First-principles data

## m-hafnium dioxide, lanthanum-on-hafnium substitution neighboring a zirconium-on-hafnium substitution, q = +1, S = 1, approximate C1 symmetry
DD-PBE0 on HSE06 geometries results
net spin on all the Hf atoms: -0.04 electrons
net spin on all the La atoms: 0.04 electrons
net spin on all the O atoms: 2.03 electrons
net spin on all the Zr atoms: -0.03 electrons